compound & space group & case & functional & average volume per atom [A^3/atom] \\
\hline
MgBi2O6 & P42/mnm & - & PET-OMat-S+D3(BJ) (machine-learned potential) & 13.1 \\
Lu2InS & R-3m & - & HSE & 23.3 \\
tetragonal MgZrN$_{2}$ & I4$_{1}$/amd, #141 & -2% biaxial strain parallel to (001) & PET-MAD-S 1.6 (machine-learned potential) & 11.2 \\
tetragonal AlB$_{2}$As$_{3}$ & I$\bar{4}$m2, #119 & at p = 10 GPa & GGA-PBEsol & 15.2 \\
RaP2O6 & P-31m & - & r²SCAN & 12.2 \\
trigonal Ga$_{2}$H$_{2}$IBr$_{3}$ & P3m1, #156 & - & optB88-vdW & 21.2 \\
tetragonal BaAu$_{4}$ZnIn & I$\bar{4}$m2, #119 & - & r²SCAN & 21.2 \\
tetragonal Ba$_{2}$Sn & I4/mmm, #139 & - & vdW-DF2 & 50.0 \\